Calculations on TaBr$_{2}$Cl$_{2}$ (#71) with r²SCAN+rVV10 yield a m$_{e}$* along c of 1.9 m₀, an electron effective mass along a of 2.8 m₀ and an effective electron mass in the b direction of 4.1 m₀.
Calculations on Sc$_{2}$PtSn (#11) with r2SCAN yield a 3d-projected electron count per Sc site in the occupied bands of 1.8, a centroid of the occupied Sc 3d PDOS (E$_{F}$ = 0) of -2.32 eV, a 5d-projected electron count per Pt site in the occupied bands of 8.9, a centroid of the occupied Pt 5d PDOS (E$_{F}$ = 0) of -3.92 eV, a 5s-projected electron count per Sn site in the occupied bands of 1.5 and a centroid of the occupied Sn 5s PDOS (E$_{F}$ = 0) of -7.90 eV.
Calculations on SrMgCu2Ge2 (P-3m1) with r2SCAN yield a volume per atom of 19.0 Å³/atom.
Calculations on Zr$_{2}$AgGa$_{3}$ (#8) with r2SCAN yield an unscreened intraband plasma energy of 3.14 eV, a smallest principal value of unscreened ħω_p of 2.59 eV, a lowest-energy plasmon of 15.05 eV, an α$_{s}$ (opaque sample) of 47 %, a T$_{vis}$ of a 10 nm film of 23 % and a width of the energy range where the principal components of Re ε differ in sign of 0.00 eV.